Calculated properties

Ti3GaN (Cmcm) by r2SCAN => bulk modulus 167 GPa
Ti4VGe3 (I4/mcm) by r2SCAN => bulk modulus 145 GPa
V2Co3Ga3 (Immm) by LDA => bulk modulus 218 GPa
LaYTe3 (Pnma) by r2SCAN => bulk modulus 54 GPa